DFT results

[DD-PBE0 on HSE06 geometries] monoclinic ZrO2, (Hf_Zr + Cl_O) complex, charge 0, spin 1/2, on the O site with 3 Zr at a mean 2.09 Å, about C1 symmetry, nucleus: Zr with 7 O at 2.06 to 2.29 Å, 3.12 Å from the atom with the most spin (remark: hardly checked against measurements for such a metal; the orbital term is left out, and may be large; the isotropic part lacks core polarization): ⁹¹Zr anisotropic hyperfine coupling constant b (A∥ = a + 2b) = -6.80 MHz